ScAlO$_{3}$ (scandium aluminate) (R3c); r2SCAN; hydrostatic piezoelectric coefficient d$_{h}$: 9.1 pC/N; lowest eigenvalue of the piezoelectric strain tensor d$_{3jk}$ (field along polar axis 3): -0.5 pC/N; highest piezoelectric charge constant in shear: 7.8 pC/N; max. thickness-shear k²: 4.6 %
ScGaN2 (Pmc21); r2SCAN; hydrostatic piezoelectric coefficient d$_{h}$: 7.8 pC/N; lowest eigenvalue of the piezoelectric strain tensor d$_{3jk}$ (field along polar axis 3): -15.6 pC/N; highest piezoelectric charge constant in shear: 35.5 pC/N; max. thickness-shear k²: 27.2 %
ScAl9N10 (P3m1); r2SCAN; hydrostatic piezoelectric coefficient d$_{h}$: 0.1 pC/N; lowest eigenvalue of the piezoelectric strain tensor d$_{3jk}$ (field along polar axis 3): -1.7 pC/N; highest piezoelectric charge constant in shear: 6.7 pC/N; max. thickness-shear k²: 5.3 %; clamped-film sensing figure of merit: 11.6 GV/m
YAl3N4 (P63mc); r2SCAN; hydrostatic piezoelectric coefficient d$_{h}$: 0.1 pC/N; lowest eigenvalue of the piezoelectric strain tensor d$_{3jk}$ (field along polar axis 3): -4.7 pC/N; highest piezoelectric charge constant in shear: 12.2 pC/N; max. thickness-shear k²: 11.5 %
MgAl$_{4}$HfN$_{6}$ (Cm); r2SCAN; hydrostatic piezoelectric coefficient d$_{h}$: 3.7 pC/N; highest piezoelectric charge constant in shear: 14.9 pC/N; max. thickness-shear k²: 16.7 %
LaYGa$_{2}$O$_{6}$ (R3); r2SCAN; hydrostatic piezoelectric coefficient d$_{h}$: 13.1 pC/N; lowest eigenvalue of the piezoelectric strain tensor d$_{3jk}$ (field along polar axis 3): -1.3 pC/N; highest piezoelectric charge constant in shear: 12.5 pC/N; max. thickness-shear k²: 6.2 %
trigonal lithium niobate; r2SCAN; hydrostatic piezoelectric coefficient d$_{h}$: 6.7 pC/N; lowest eigenvalue of the piezoelectric strain tensor d$_{3jk}$ (field along polar axis 3): -0.3 pC/N; highest piezoelectric charge constant in shear: 85.0 pC/N; max. thickness-shear k²: 51.9 %
MgAl$_{2}$SiN$_{4}$ (P2$_{1}$); r2SCAN; hydrostatic piezoelectric coefficient d$_{h}$: 0.9 pC/N; lowest eigenvalue of the piezoelectric strain tensor d$_{3jk}$ (field along polar axis 3): -2.4 pC/N; highest piezoelectric charge constant in shear: 6.7 pC/N; max. thickness-shear k²: 7.0 %